Calculated properties

In₂Ge₂Ga₂Te₅Se (Amm2) / PBEsol / mean density of states in a window of roughly ±0.4 eV centred on E_F: 0.375 states/eV per atom / highest Γ-point phonon frequency of the simulation cell: 149.4 cm-1
Cu₃SbS₄ (P4̄3m) / optPBE-vdW / mean density of states in a window of roughly ±0.4 eV centred on E_F: 0.462 states/eV per atom